## rhombohedral BiCdO3 (R3), at T = 300 K
r²SCAN results
lattice thermal conductivity: 2.9 W/(m K)
isotopically pure lattice thermal conductivity: 2.9 W/(m K)
lattice thermal conductivity in 100 nm grains: 2.0 W/(m K)
lattice thermal diffusivity: 1.2 mm²/s
isochoric heat capacity: 2.45 MJ/(m³ K)
heat capacity weighted anharmonic linewidth percent of frequency: 4.6